Simulation summary

Q: What does ωB97X-D3(BJ) give for gaseous ZnMe2(thf) (name: dimethyl(tetrahydrofuran)zinc)?
A: The centre-to-ligand Zn–C distance is 1.963 Å, the Zn–O interatomic distance is 2.353 Å, the θ_C-Zn-C is 163 ° and the ∠C–Zn–O is 99 °.

Task: estimate the r2SCAN on HSE06 geometries result for a complex of substitutional F on the O site and a Ga vacancy defect in monoclinic Ga2O3 (charge -1, spin 1/2, on the Ga site with 4 O at a mean 1.84 Å and the O site with 3 Ga at a mean 1.91 Å, about Cs symmetry, nucleus: F with 2 Ga at 1.95 to 1.96 Å, part of the defect, 6.31 Å from the atom with the most spin) (remark: in a test radical the isotropic part was over 25% off the all-electron value).
Answer: isotropic ¹⁹F hyperfine coupling constant 0.60 MHz and ¹⁹F dipolar hyperfine coupling T (A∥ = A_iso + 2T) -0.25 MHz

Task: estimate the DD-RSH-CAM result for substitutional Bi on the Si site in beta-Si3N4.
Answer: d_min(Bi–N), q = +1 2.00 Å, off-center displacement of Bi (charge state +1) 0.11 Å, d_min(Bi–N), q = -1 2.12 Å, off-center displacement of Bi (charge state -1) 1.81 Å, d_min(Bi–N), q = -2 2.15 Å and off-center displacement of Bi (charge state -2) 1.99 Å

Task: estimate the PBE0-D3(BJ)//ωB97X-D3(BJ) result for the gas-phase ion-pair formation e⁻ + AsMe → As⁻ + CH3⁺ + e⁻ (remark: not checked against measurements).
Answer: thermodynamic threshold energy at 0 K 11.62 eV

Q: What does PBEsol (partly with r2SCAN force constants) + T-matrix and Boltzmann transport give for substitutional Mo on the Hf site in monoclinic HfO2 in P2_1/c, monoclinic (1E20 defects/cc, defect charge +2, free-carrier scattering off) (remark: the same calculation in r2SCAN missed its lab check on dopants that give free carriers; the host's anharmonic force constants fit less well than usual)?
A: The mean rate of pure mass-difference scattering of phonons by defects at 1.5 THz is 0.26 ns⁻¹, the mean rate of pure mass-difference scattering of phonons by defects at 2 THz is 0.87 ns⁻¹, the mean rate of pure mass-difference scattering of phonons by defects at 3 THz is 5.7 ns⁻¹, the mean rate of pure mass-difference scattering of phonons by defects at 4 THz is 24 ns⁻¹, the mean rate of pure mass-difference scattering of phonons by defects at 6 THz is 38 ns⁻¹ and the mean rate of pure mass-difference scattering of phonons by defects at 8 THz is 45 ns⁻¹.

Task: estimate the r2SCAN-D4//ωB97X-D3(BJ) result for dissociative electron capture by gaseous Nb(SH)3 to form the Nb(SH)2⁻ anion and neutral SH (remark: not checked against measurements; a ground state's spin is unsure; the neutral has a lower form).
Answer: thermodynamic threshold energy at 0 K 2.11 eV

Q: What does harmonic transition-state theory on RPBE//rev-vdW-DF2 give for CH2CHNH* → CH2CHN* + H* on Al/Ni-terminated NiAl(110)?
A: The log10 of the forward rate constant in s⁻¹ at 200 °C is 6.7, the log10 of the forward rate constant in s⁻¹ at 300 °C is 8.1, the log10 of the forward rate constant in s⁻¹ at 400 °C is 9.1 and the log10 of the backward rate constant in site⁻¹ s⁻¹ at 300 °C and unit coverages is 6.5.

Q: What does optB88-vdW//r2SCAN+rVV10 give for the reaction [C2F3O2]* + Hf(NMe2)4 → NMe2* + [C2F3O2]Hf(NMe2)3 (Hf(NMe2)4 = tetrakis(dimethylamido)hafnium) at a full inhibitor layer of CF3COOH (bound by CF3COOH + OH* → C2O2F3* + H2O; 3.4 per nm²), less one molecule per cell, on amorphous SiO2 surface with an OH density of 4.1 nm⁻² (1.45 nm² supercell) (remark: not checked against measurements; one patch of a glass that a learned potential made; the slab has a lower form)?
A: The E(adsorbed products) − E(separated reactants) is -1.48 eV.

Q: What does PBEsol ΔSCF on r2SCAN+rVV10 geometries give for an N atom (bonded to 2 C and Hf) of intact adsorbed Hf(NMe2)4 on clean (110) surface of tungsten (adsorption density 0.88 nm⁻²) (remark: its lab check passed, but had no case like this; at best metastable, as a reacted form is lower; the hole is probably overscreened in this small cell; a charge-transfer final state, so the main line may lie higher)?
A: The nitrogen 1s electron binding energy below the Fermi level after calibration against a single experimental peak is 398.37 eV.

Q: What does r2SCAN-D4//ωB97X-D3(BJ) give for dissociative electron ionisation of isolated CF3CO to CF3C⁺ + O + 2e⁻ (cation rearranged) (parent molecule: trifluoroacetyl radical) (remark: not checked against measurements)?
A: The thermodynamic threshold energy at 0 K is 16.51 eV.

Task: estimate the r2SCAN+rVV10 on rescaled r2SCAN geometries result for N migration by the interstitial mechanism in CuAl2 in I4/mcm (remark: not checked against measurements).
Answer: 3D migration energy barrier Em without zero-point correction 2.74 eV and energy barrier to diffusion in 3D with zero-point vibrational energy from r2SCAN 2.71 eV

Q: What does transition-state theory on r2SCAN+rVV10 (no better than guessing on published processes) give for the initial uptake of MoOCl4 after the inhibitor acetylacetone (enol) (100 Pa; a full layer wherever it stays) on clean W(110) vs. amorphous SiO2 with 4.1 OH/nm² (gas-phase precursor at a pressure of 10 Pa) (remark: this method missed its lab check on sticking probabilities; first steps on ideal surfaces, not a film's selectivity; one patch of a glass that a learned potential made; the limits are for a further step that takes 1 s or no time; the slab has a lower form; this approach missed its lab check on selectivity; uptake on W(110) is rough)?
A: The lower limit of log10 of the uptake-rate ratio W(110)/SiO2 at 250 °C is -2.8, the lower limit of log10 of the uptake-rate ratio W(110)/SiO2 at 400 °C is -5.4, the lower limit of log10 of the uptake-rate ratio W(110)/SiO2 at 550 °C is -6.8, the upper limit of log10(R_W(110)/R_SiO2) for uptake at 250 °C is 1.2, the upper limit of log10(R_W(110)/R_SiO2) for uptake at 400 °C is 1.8 and the upper limit of log10(R_W(110)/R_SiO2) for uptake at 550 °C is 2.3.